First-principles data

formula  symmetry  functional  theoretical max. energy gap near EF [eV]  theoretical HOMO-LUMO gap [eV]
CaB2S4  Cccm  HSE06  3.278  3.278